Compound	Symmetry	System	Method	Mean density of states in a window of roughly ±0.4 eV centred on E$_F$ [states/eV per atom]	E$_{strained}$ − E$_{unstrained}$ [meV atom⁻¹]	Direction-averaged in-plane stress σ$_{ip}$ (positive for tension) [GPa]
MgIn$_7$La$_4$Pt$_2$Li$_2$	No. 1	-1.5% biaxial (001) strain at constant perpendicular cell length	GGA-PBEsol	0.613	5.200	-2.499